RbSrH₂F (P4/mmm, tetragonal), with the lattice vectors of RbCaH₂F; GGA-PBEsol; calculated band gap 2.07 eV
MgScAgNi (F4̄3m, cubic); HSE; lowest zone-centre optic mode frequency (negative when imaginary) 84.86 cm⁻¹
PbClBr (P3m1, trigonal); LDA; maximum phonon frequency at Γ (simulation cell) 173.2 cm⁻¹
Cs₂MoF₅ (P4/mmm, tetragonal); PBEsol+DMFT (remark: not the ground state); largest lasting magnetic moment of any d shell in the paramagnetic regime 2.854 μ_B; largest instantaneous d-shell magnetic moment 2.949 μ_B
ZrSnO₄ (P2₁2₁2₁, orthorhombic); LDA; calculated band gap 2.59 eV
GaAl₂P₃ (Imm2, orthorhombic), under 8 GPa; r²SCAN; lowest zone-centre optic mode frequency (negative when imaginary) 111.9 cm⁻¹; direction-averaged lattice contribution to the thermal conductivity at 300 K 51.28 W/m-K; Tr(κL)/3 at 300 K with zero isotopic mass variance 52.53 W/m-K
PtCu2 (P-3m1); GGA-PBEsol; volume 12.8 Å³ per atom
CdPbGeO₄ (Pmc2₁, orthorhombic); r2SCAN+rVV10; volume 13.7 Å³ per atom
B2 CoFe (Pm3̄m, cubic), under biaxial strain of -3% in the (111) plane; r²SCAN (remark: without LO-TO splitting); ω_max(Γ) 313 cm⁻¹
A15 Nb₃Ir, under biaxial strain of +1% in the (001) plane; HSE (remark: without LO-TO splitting); ω_max(Γ) 329 cm⁻¹
NiZn₂Si (I4̄m2, tetragonal); PET-OMat-S (machine-learned potential); elastic constant C44 7.23 GPa; Poisson's ratio (Hill) 0.420
Co2NiSi6 (P-3m1); rSCAN; E_form -0.42 eV/atom
In₂SnI₄ (C2/m, monoclinic); GGA-PBEsol; largest I–ligand distance in the first coordination shell 3.656 Å
TaRuFeZn (F4̄3m, cubic); HSE (remark: doubtful: the result may have an error that comes from the set-up or the analysis; without LO-TO splitting); ω_max(Γ) 212 cm⁻¹
FrMnBr₂Cl (Cmcm, orthorhombic); r2SCAN+rVV10 (remark: not the ground state); E_form -1.86 eV/atom
CuC₄N₃ (Ima2, orthorhombic); GAM (remark: doubtful: it includes the strain energy of another functional's geometry); E_form 0.34 eV/atom
BeZn3Se4 (P-43m); GGA-PBEsol; static dielectric constant κ 9.7
MgLa₂SiO₆ (I4/m, tetragonal); LAK (remark: doubtful: it includes the strain energy of another functional's geometry); E_form -3.47 eV/atom
TaV₃C₄ (Pm3̄m, cubic); r2SCAN-L; E_form -0.55 eV/atom
Ca₃In₂O₆ (I4/mmm, tetragonal); LDA; hole effective mass mh* harmonically averaged over directions 0.907 m_0
Al₃As₂Sb (Cmc2₁, orthorhombic); HSE03; calculated band gap 1.71 eV
Ag₂AuZn₃ (R3̄m, rhombohedral); r²SCAN; crystal density 10.56 g/cc; average distance from each atom to its closest neighbor 2.700 Å; length of lattice vector a 5.109 Å; c lattice constant 12.70 Å; mean bond length between the Ag site and its 16 nearest neighbours 3.044 Å
Ge₂Sn₅Si (Cmm2, orthorhombic), under biaxial strain of +1.5% in the (001) plane; GGA-PBEsol; volume 31.8 Å³ per atom
Pt₅Pd₃ (R3̄m, rhombohedral); r2SCAN+D3(BJ); E_form -0.04 eV/atom
TiHfCAs (P6̄m2, hexagonal); GGA-PBEsol; electron-phonon resistivity at 300 K 46.3 uOhm cm
Sn₂Bi₂STe₄ (R3m, rhombohedral); rVV10; lowest zone-centre optic mode frequency (negative when imaginary) 22.15 cm⁻¹
Ba₃La₄O₉ (R3̄, rhombohedral); AM05; calculated band gap 2.95 eV
ScGaAl₂N₄ (P4mm, tetragonal), under 6 GPa; LDA; calculated Eg^dir 0.593 eV
CuAgCdSiTe₄ (I4̄, tetragonal); GGA-PBEsol; volume 28.8 Å³ per atom
In₂Ga₂AlSb₅ (R3m, rhombohedral); AM05 (remark: doubtful: it includes the strain energy of another functional's geometry); E_form -0.09 eV/atom
WNb₂Mo₃ (Amm2, orthorhombic); r²SCAN; volume 16.4 Å³ per atom
Ca₂MgSe₃ (Immm, orthorhombic); GGA-PBEsol; hole effective mass mh* harmonically averaged over directions 0.375 m_0; Voigt–Reuss–Hill shear modulus 35.10 GPa; VRH Young's modulus 86.91 GPa; optical transition energy (median) 5.452 eV; Poisson's ratio (Hill) 0.238